First-principles data

1. H2SO4-mediated Sn–O bond scission in the SnO2 model cluster Sn(OH)3-OSn(OH)3 in water, via initial addition of the incoming ligand to the metal, 1 M etchant as a preformed complex, 3 added explicit waters: LC-ωPBE-D3(BJ)/SMD//B3LYP-D4 (remark: this method missed its lab check; includes the metal's uptake of water; the metal may hold too few waters; forms with a further bridge, which can be much lower, were left out) Gibbs energy of the product complex relative to the separated reactants (25 °C) -101.9 kJ/mol
2. Ge(100)-(2×1):H with H–Ge–Ge–H dimers, O atom (in HO3; bonded to H and O) of reacted O3 (turned into HO3 (with H from the slab, on Ge)), at a coverage of 0.78/nm²: PBEsol ΔSCF on r²SCAN+rVV10 geometries (remark: not checked against measurements; other products may be lower; less sure, as electrons probably drifted into a level that the hole pulls down) core-level O 1s binding-energy shift (relative to O bonded to O in gaseous O3) -4.15 eV
3. Sb/Ag(111) (single adatom, B step, triangular microfacet): RPBE energy at the step's foot relative to the terrace -0.489 eV
4. ZrHfO4 (Pc, no. 7), Ga at the Hf position paired with La at the Zr position, polar orthorhombic phase, Hf and Zr in alternate (001) planes, charge -1, spin 1/2, about C1 symmetry, nucleus: O with 1 Ga at 1.93 Å, 1 Zr at 2.10 Å, 1 O at 2.13 Å and 1 La at 2.43 Å, 2.13 Å from the atom with the most spin: PBEsol on HSE06 geometries (remark: this charge is never the stable one) isotropic ¹⁷O hyperfine coupling a -38.9 MHz, axial ¹⁷O hyperfine coupling b (A∥ = a + 2b) -62.2 MHz, net spin on the atom (in its Voronoi cell) 0.399 electrons
5. Al(111) (clean surface), ordered monolayer of the sulfonic acid C18H38O3S (R-SO3H → RSO3* + ½ H2, R = octadecyl), molecular coverage 4.84 nm⁻², 1 per periodic cell: optB88-vdW on rev-vdW-DF2 geometries (remark: this kind of calculation missed its lab check; such changes were mostly too negative; noisy by about 0.05 eV; a thicker slab binds a little more weakly) change in work function on coating -1.89 eV
6. amorphous In-Ga oxide (In:Ga = 2:1), O atom (neighbours Ga at 1.84 Å (which has 4 O), Ga at 2.05 Å (5 O), In at 2.21 Å (6 O), In at 2.43 Å (6 O); 2.68 Å from the defect) at an O vacancy (charge 0; the missing O was bonded to 1 In and 2 Ga; nearest metals Ga at 1.5 Å, In at 2.1 Å, Ga at 2.1 Å, In at 3.0 Å and In at 3.5 Å): LAK on r²SCAN geometries (remark: such values missed their lab check; a learned potential made the glass; the sign means little, as η is near 1) quadrupole coupling C_Q of ¹⁷O 3.50 MHz, field-gradient asymmetry η 0.94
7. O_i near the a-Al2O3/bixbyite In2O3(001) interface, 0.0 Å into the amorphous Al2O3 from interface 2, bonded to 2 Al + 1 O at charge +2, bonded to 4 In at charge -2: TASK (remark: one site in one model; a metastable level in HSE06; the glass itself may hold the carrier; the same calculation in HSE06 missed its lab check) transition level above valence band of bixbyite In2O3 (+1/0) 0.71 eV
8. vacancy-compensated Y-doped Pca2₁ HfO2, Y on 6.25% of cation sites and vacancies on 1.56% of O sites, (001) thin film, in-plane biaxial strain -3%, one Hf30Y2O63 quasirandom supercell, homogeneous ferroelectric switching along the Pbcm path in which O²⁻ penetrates the cation planes: r²SCAN+rVV10 volume per cation site (at the transition state) 32.09 Å³, theoretical band gap (at the transition state) 3.59 eV
9. the reaction Al(dmap)Cl* → AlCl* + dmap* on Al/Cu-terminated η2-CuAl(001) (axes b < c < a), dmap: 1-dimethylamino-2-propoxide: harmonic transition-state theory on r²SCAN+rVV10//rev-vdW-DF2 (remark: the same calculation in rev-vdW-DF2 missed its lab check on barriers; DFT didn't follow the whole path) log10 of the forward rate constant in s⁻¹ (200 °C) -3.3, log10 of the forward rate constant in s⁻¹ (300 °C) -0.5, log10 of the forward rate constant in s⁻¹ (400 °C) 1.6, log10 of the backward rate constant in s⁻¹ (300 °C, per site at unit coverages) 6.0
10. hexagonal La2O3 (P-3m1), Ti on La's site, net spin 1 μB at charge 0 and 0 μB at charge -1, in a metastable form at charge 0: HISS (remark: the spin is unsure; a lower electronic state was found; this method missed its lab check) transition level above valence band (0/-1) 5.30 eV, transition level below conduction band (0/-1) 0.59 eV
11. orthorhombic Pca2_1 ZrO2:Mg (3.12% of cation sites) with compensating vacancies on 1.56% and additional uncompensated vacancies on 1.56% of the O sites, mechanically free, single SQS configuration Zr31MgO62, uniform polarization flip, spacer layers turn polar and polar layers turn into spacers: r²SCAN+rVV10 volume per cation site (at the transition state) 33.87 Å³, theoretical band gap (at the transition state) 1.54 eV
12. 3-atom iron nucleus on the clean MgO(100) surface, best structure from the search, no reaction with the substrate: rev-vdW-DF2 (remark: the same calculation in r2SCAN+rVV10 missed its lab check; a cluster changed between flat and heaped in this method; its magnetic state differs between methods; the flat form isn't level) binding energy per atom against isolated adatoms (positive if bound) 1.06 eV, energy to detach one atom as an isolated adatom 1.73 eV, energy per atom relative to the bulk metal 2.53 eV, binding energy per atom against free atoms (positive if bound) 2.50 eV
13. amorphous SiO2 (4.1 F nm⁻²), etch step (*O)SiF3 + Cl(g) → *O• + SiClF3(g) (Cl• breaking the last Si-O back bond, from the Si side; once the site has reacted with 2 HF), starting geometry around one Si atom: Si-F bonds of 1.56, 1.57 and 1.57 Å, Si-O bond of 1.60 Å, in a cell of 1.45 nm²: transition-state theory on HSE06-D3(BJ)//r²SCAN+rVV10 with a ωB97M-V cluster correction (remark: r2SCAN+rVV10 missed its lab check on barriers; one patch of a glass that a learned potential made; one site of one small amorphous model; semilocal DFT tends to lower or remove radicals' barriers; the products lie above the transition state; the surface is metastable, as it has a lower form) log10 of the rate constant of crossing the barrier in s⁻¹ (from the adsorbed state, 25 °C) -14.9, log10 of the rate constant of crossing the barrier in s⁻¹ (from the adsorbed state, 250 °C) -3.3
14. bare InP(110), C atom (in C2H6N; bonded to 3 H and N; one of 2 alike) of reacted Sn(NMe2)4 (split into C6H18N3Sn (on In) and C2H6N (on P)), coverage 0.68 per nm²: PBEsol ΔSCF on r²SCAN+rVV10 geometries (remark: its lab check passed, but had no case like this; other products may be lower) core-level C 1s binding energy (from the vacuum level of the adsorbate-free surface, calibrated to one measured line) 290.37 eV
15. monoclinic Al7InN8 (Cm, no. 8), B at the N position, atomically ordered alloy, substitution at the 2a Wyckoff site, 4 neighbouring Al atoms, average site–Al distance 1.94 Å: DFT-HSE06 (remark: a charge may not be stable; an unsure finite-size correction; the host's gap may be too narrow) transition level above valence band (+6/+4) 0.30 eV, transition level below conduction band (+6/+4) 4.24 eV
16. rhombohedral Bi2Se3, As at the Bi position: DD-RSH-CAM distance from the As atom to its nearest neighbour, Se (charge 0) 2.49 Å, displacement of the As atom from the lattice site (charge 0) 0.09 Å